{"formula": "otherwise H-covered 3C-SiC(001)-2×1", "case": "band of the bend of CH bonded to C and Si (the higher in wavenumber of 2 such; one mode per cell) at the reacting site after the step C2H2(g) → C2H2* (at the two atoms of one dimer (bare Si and bare Si)), cell covering 1.5 square nanometres", "xc": "PBEsol", "remark": "not checked against measurements; the product may have lower forms", "integrated IR absorption intensity per cell, polarised along the surface normal [km/mol]": 0.0}
{"formula": "the aqueous half-reaction [CrO3(OH)]⁻ + 2 H2O + 3 H⁺ + 3 e⁻ ⇌ [Cr(OH)4(H2O)2]⁻", "xc": "PBE0-D3(BJ)/SMD//B3LYP-D4 with no outer waters", "remark": "the same calculation in ωB97M-V/SMD missed its lab check; the method's mean absolute error on like measurements is 0.38 V", "standard reduction potential E° versus the standard hydrogen electrode [V]": 0.84}
{"formula": "model Cu native oxide (Cu2O(100), [μ-OH] = 5.6 nm⁻²) vs. model SiOCH (methylated a-SiO2, [Si-CH3] = 2.8 nm⁻², [OH] = 1.4 nm⁻²)", "case": "initial uptake of tricarbonyl(trimethylenemethane)ruthenium after the inhibitor bis(dimethylamino)dimethylsilane (100 Pa; a full layer wherever it stays), at 10 Pa precursor", "xc": "transition-state theory on rev-vdW-DF2//r²SCAN+rVV10 (no better than guessing on published processes)", "remark": "this method missed its lab check on sticking probabilities; first steps on ideal surfaces, not a film's selectivity; one patch of a glass that a learned potential made; the limits are for a further step that takes 1 s or no time; the slab may have a lower form; this approach missed its lab check on selectivity; uptake on SiOCH may be too high; uptake on oxidised Cu is rough", "lower bound on log10 of the oxidized Cu:SiOCH uptake-rate ratio at 150 °C": 5.1, "lower bound on log10 of the oxidized Cu:SiOCH uptake-rate ratio at 250 °C": 4.2, "lower bound on log10 of the oxidized Cu:SiOCH uptake-rate ratio at 350 °C": 3.4, "upper limit of lg(R_Cu,ox/R_SiOCH) at T = 150 °C": 12.4, "upper limit of lg(R_Cu,ox/R_SiOCH) at T = 250 °C": 10.0, "upper limit of lg(R_Cu,ox/R_SiOCH) at T = 350 °C": 8.3}
{"formula": "copper cluster (n = 4) on a monolayer MoS2 support", "case": "without surface reaction", "xc": "rev-vdW-DF2", "remark": "the same calculation in r2SCAN+rVV10 missed its lab check", "energy of the heaped or upright form less the flat-lying form [eV]": 0.06}
{"formula": "diamond cubic Si", "sg": "Fd-3m", "case": "complex of the H interstitial and a substitutional C impurity, C3v-symmetric defect, net charge +1", "xc": "PBEsol at r²SCAN's lattice", "bond length r(C–H) at the defect centre (64-site cell) [Å]": 1.126}
{"formula": "tetragonal Al3Zr intermetallic", "sg": "I4/mmm", "case": "W substitutional on Al, Al(4d) site in the D0_23 phase", "xc": "r2SCAN", "point-defect relaxation volume from a 200-site supercell calculation [Å^3]": 0.8, "shortest defect–Al distance [Å]": 2.81, "QTAIM charge of the W defect atom [e]": -2.01}
{"formula": "Ru", "sg": "P63/mmc", "case": "N trapped at a vacancy, N next to 3 Ru", "xc": "r2SCAN", "q_Bader(N) [e]": -0.85, "V_Bader(N) [Å^3]": 9.6}
{"formula": "aqueous conversion of [Zn(C3H2O4)(OH)(H2O)3]⁻ (distorted trigonal bipyramidal, singlet, ligand bound by 1 carboxyl O) to [Zn(C3H2O4)(OH)(H2O)2]⁻ (tetrahedral, singlet, ligand bound by 1 carboxyl O)", "case": "balanced by liquid water; ligand, in any protonation state: malonate", "xc": "r²SCAN-D4/SMD//B3LYP-D4 with no outer waters", "remark": "not checked against measurements", "change in standard Gibbs free energy at 25 °C [kJ/mol]": -4.8}
{"formula": "near-interface Si dangling bond with three Si neighbours in HfO2/SiO2/Si(001)", "case": "0.6 Å into the Si from interface 4, the lower (001) face of Si against SiO2, total charge 0, reaction: Si-H → bare Si + H on a nearby anion", "xc": "RPBE + transition-state theory with a kT/h prefactor", "remark": "one path at one site in one model; the products have a lower arrangement; the same calculation in HSE06 missed its lab check", "base-10 logarithm of the reverse rate constant (s⁻¹) including zero-point energy at 125 °C": 10.7, "base-10 logarithm of the reverse rate constant (s⁻¹) including zero-point energy at 400 °C": 11.8}
{"formula": "a-MoO3 with 4.1 OH/nm² (Mo native oxide model)", "case": "reaction O-H* + Hf(NMe2)4 → O-Hf(NMe2)3* + HNMe2 (Hf(NMe2)4 = tetrakis(dimethylamido)hafnium) at a full inhibitor layer of acetic acid (bound by AcOH + OH* → C2H3O2* + H2O; 4.1 per nm²), less one molecule per cell,, cell footprint 1.46 nm²", "xc": "optB88-vdW//r²SCAN+rVV10", "remark": "not checked against measurements; a structure isn't fully relaxed; from a constrained structure, not a true saddle; one patch of a glass that a learned potential made; the reference layer relaxed to a lower form; the true top may be higher", "ΔE‡ relative to the separated reactants [eV]": -1.65}
{"formula": "initially bare AlN(10-10), after replacing 4.3 N per nm² by 3 Br each", "case": "0.93 nm² cell", "xc": "RPBE//r²SCAN+rVV10", "remark": "a rebuilt layer, which a real surface needn't reach", "modification-induced vacuum level shift, measured against the potential deep inside the slab [eV]": 2.48}
{"formula": "isolated neutral Mg–Si diatomic system", "case": "head-on approach along the lowest potential curve found, at the stated c.m. energy", "xc": "scalar-relativistic LDA", "remark": "not checked against measurements", "internuclear separation at closest approach for E = 1000 eV [Å]": 0.365, "internuclear separation at closest approach for E = 3000 eV [Å]": 0.2247}
{"formula": "wurtzite GaN", "sg": "P63mc", "case": "complex of the H interstitial and a Ga vacancy, charge state -2, Cs symmetry", "xc": "r2SCAN", "H-N bond distance at the defect site [Å]": 1.034, "H...N separation between the hydrogen of the defect and the closest acceptor it points towards [Å]": 2.537, "total magnetic moment (spin contribution) [μB]": 0}
{"formula": "electron ionization of gaseous GaCl2(NH3) with neutral loss of GaCl2 to leave NH3⁺ and 2 free electrons", "xc": "CCSD(T)//ωB97X-D3(BJ)", "remark": "not checked against measurements", "thermochemical threshold Eth(0 K) [eV]": 11.08}
{"formula": "gaseous SeMe(SMe)⁻", "case": "doublet, anion of: (methanethiolato)(methyl)selenium", "xc": "ωB97X-D3(BJ)", "ZPE correction [eV]": 2.040}
{"formula": "gas-phase reaction Mg(iPr-fmd)2 → Mg(iPr-fmd) + iPr-fmd", "case": "iPr-fmd: N,N'-diisopropylformamidinato", "xc": "PBE0-D3(BJ)", "remark": "not checked against measurements", "bond dissociation enthalpy at 298 K [kJ/mol]": 427.0, "molar reaction entropy Δ_rS_m at 298 K and 1 bar [J/(mol K)]": 213}
{"formula": "gaseous GaCl(OH2)⁻", "case": "doublet, in loosely held pieces, anion of: aquachlorogallium", "xc": "ωB97X-D3(BJ)", "gallium–chlorine distance [Å]": 2.401, "gallium–oxygen distance [Å]": 3.646}
{"formula": "Al/Ir-terminated IrAl(110) with adsorbed cyclo-C(CH2CH3)CH2CH2CHCH", "xc": "r²SCAN+rVV10//rev-vdW-DF2", "remark": "the same calculation in rev-vdW-DF2 missed its lab check", "energy of formation from CH4(g) and H2(g) [eV]": 5.66}
{"formula": "Ti2CdC", "sg": "P63/mmc", "case": "r2SCAN structure", "xc": "PBEsol + Boltzmann transport with a constant relaxation time", "remark": "the same calculation in r2SCAN missed its lab check on Hall coefficients for a constant mean free path; a component's sign depends on the scattering that is assumed; so anisotropic that a polycrystal's value can lie far from the mean", "ordinary low-field Hall coefficient RH for B ∥ a at 295 K (negative for electrons) [×10⁻¹⁰ m³/C]": 5.31, "initial slope dρ_H/dB of the ordinary Hall resistivity at 295 K for B ∥ c (negative if electron-like) [×10⁻¹⁰ m³/C]": 0.080, "295 K ordinary Hall coeff. (low field, avg. over directions, − for electrons, + for holes) [×10⁻¹⁰ m³/C]": 3.56}
{"formula": "amorphous 3:1:1 indium-gallium-zinc oxide", "case": "Zn atom (bonded to 5 O at 1.97 to 2.13 Å), quenched structure 2, no defects", "xc": "HSE06 on r²SCAN geometries", "remark": "such values missed their lab check; a learned potential made the glass", "⁶⁷Zn NQCC (C_Q) [MHz]": 22.2}
{"formula": "the reaction SiH4* → SiH3* + H* on Rh(111) precovered with 1.3 acac per nm²", "case": "1.57 nm² cell, acac: acetylacetonate", "xc": "rev-vdW-DF2", "remark": "this method missed its lab check on clean surfaces' barriers; a bond is so stretched that an adsorbate may be little more than its pieces; an adsorbed state may be short-lived; the path may rise further; only an estimate, as no saddle converged; further bonds break past the saddle", "reverse reaction barrier with respect to separately adsorbed products [eV]": 2.52}
{"formula": "adsorbate-free Mo(110)", "case": "C atom (bonded to 3 H and Si; one of 3 alike) of intact adsorbed SiMe3(NMe2), adsorbate coverage of 0.89 per nm²", "xc": "RPBE ΔSCF on r²SCAN+rVV10 geometries", "remark": "not checked against measurements; at best metastable, as a reacted form is lower", "C 1s binding energy plus the adsorbate-free surface's work function, minus the 1s binding energy of C bonded to 3 H and one Si in gas-phase Me3SiNMe2 [eV]": -0.84}
{"formula": "amorphous SiO2 surface bearing 4.1 OH groups per nm²", "case": "reaction [C4H10O2Si]H* + MoO2Cl2 → [C4H10O2Si]MoO2Cl* + HCl at a full inhibitor layer of butyltrihydroxysilane (bound by Si(nBu)(OH)3 + H* → SiC4H11O2* + H2O; 2.8 per nm²), supercell area 1.45 nm², p_gas = 10 Pa", "xc": "transition-state theory on optB88-vdW//r²SCAN+rVV10", "remark": "not checked against measurements; one patch of a glass that a learned potential made; the slab has a lower form; with estimated vibrations", "Ea(from adsorbed state, 400 °C) in the Arrhenius rate law [eV]": 0.72, "log10(k/s⁻¹) from the adsorbed state at 400 °C": 7.8, "log10 of the back-reaction rate constant in s⁻¹ at 400 °C": 11.5, "log10 γ (γ = reaction probability per collision) at 400 °C": -2.5}
{"formula": "β-Si3N4", "case": "complex of a Hf substitutional on Si and a B substitutional on Si, charge -1, C1 but nearly Cs symmetry, local vibrational mode: the 2nd highest of 3, in a phonon gap", "xc": "HSE06 at r²SCAN's lattice", "remark": "its lab check passed, but had no case like this", "harmonic vibrational frequency [cm-1]": 821}